DFT results

Formula & Space group & Theory & Remark & Calculated VBM–CBM gap [eV] & observed \\
\hline
cubic RbSrCoH6 & F-43m & HSE06 & - & 4.32 & - \\
spinel Co2FeS4 & - & HSE06 & - & 1.40 & - \\
monoclinic Pr2B5 & C2/c & r2SCAN & 4f levels left out & 0.00 & - \\
orthorhombic Sr2LaTa3O11 & Immm & GW (G₀W₀@r²SCAN) & - & 5.20 & - \\
monoclinic Rb5CuCl6 & C2/m & HSE06 & - & 4.18 & - \\
hexagonal CuSnP & P-6m2 & HSE06 & - & 0.00 & - \\
orthorhombic BaHgGeSe4 & Ama2 & HSE06 & - & 2.12 & band gap = 2.49 eV (orthorhombic) \\
monoclinic Ba2GaGeP & P2_1/m & r²SCAN+rVV10 & - & 0.12 & - \\
monoclinic Ca3PuTi4O12 & Pm & r²SCAN+U & - & 0.00 & - \\
tetragonal Ni3PtAl4 & P4/mmm & r2SCAN & - & 0.00 & - \\
orthorhombic Ce2HfGeN5 & Cmc2_1 & HSE06 & - & 0.00 & - \\
monoclinic BeCl2·4H2O & P2_1/c & HSE06 & - & 6.88 & - \\
monoclinic SrZr(AsO4)2 & C2/m & HSE06 & - & 5.41 & - \\
NaVO(AsO4) & P21/c & r²SCAN+U & - & 1.61 & - \\
Ni3BAs & C2/m & HSE06 & - & 0.00 & - \\
monoclinic Rb3UF7 & Cm & HSE06 & - & 3.59 & - \\